[LDA] InSbSe3, 2D form: conduction band minimum below the vacuum level = 5.11 eV
[SevenNet-0 (machine-learned potential)] Zr4InC2S in P-6m2: C44 = 48.25 GPa, Poisson's ratio (Hill) = 0.331, polycrystalline longitudinal sound velocity = 5.471 km s⁻¹, speed of sound (shear waves, polycrystal) = 2.753 km s⁻¹, ΘD (elastic) = 356.5 K
[LDA] ordered Sn0.2Si0.3Ge0.5 in Cm, boron incorporated on the silicon sublattice (site 1 of 3), substitution level 1/9: theoretical HOMO-LUMO gap = 0.000 eV
[PBEsol+DMFT] LiZrMn2Se6 in P-3m1, neutral Zr-on-Se antisite (next to 3 Li and 3 Mn), 30-atom cell: largest paramagnetic-state d-shell local moment at long times = 3.743 μ_B, largest equal-time local magnetic moment of any d shell = 3.876 μ_B
[r²SCAN] CaPtGe in P213, (001) surface, 6.4 Å film: average nearest-neighbour interatomic distance = 2.559 Å, z_max − z_min of the slab's atomic positions = 5.388 Å, minimum interatomic distance = 2.349 Å
[optB88-vdW] HfZr4NbN6 in P3m1, hydrogen incorporated on the nitrogen sublattice (site 6 of 6), substitution level 1/18: DOS near EF (about ±0.4 eV) = 0.318 states/eV per atom
[GGA-PBEsol] VGa3 in I4/mmm: theoretical band gap Eg = 0.00 eV
[DD-r2SCANH] Ba3Sn2O7 in I4/mmm, niobium incorporated on the tin sublattice, substitution level 1/4: theoretical largest Eg near the Fermi energy = 3.120 eV, theoretical HOMO-LUMO gap = 1.329 eV, net spin magnetization integrated over the cell = 1 μ_B, maximum site-projected spin moment = 0.545 μ_B